Simulation summary

Compound & Space group & Theory & Result \\
\hline
YNiP$_{2}$ & I$\bar{4}$m2 & r2SCAN & interband imaginary permittivity ε″ at 0.5 eV 6.6; interband imaginary permittivity ε″ at 0.75 eV 26; interband imaginary permittivity ε″ at 1 eV 23; interband imaginary permittivity ε″ at 1.25 eV 12; interband imaginary permittivity ε″ at 1.5 eV 12; interband imaginary permittivity ε″ at 2 eV 16 \\
lithium tantalate (LiTaO$_{3}$) & R3m & r2SCAN & DOS effective mass m$_{d}$* of the conduction band 2.9 m_e; conduction-band effective DOS at 300 K 1.2e+20 cm^-3; energy separation to the next conduction band 0.00 eV; hole effective mass m$_{p}$* 1.9 m_e; valence-band density-of-states effective mass 1.8 m_e; 300 K effective density of valence-band states N$_{V}$ 6.3e+19 cm^-3 \\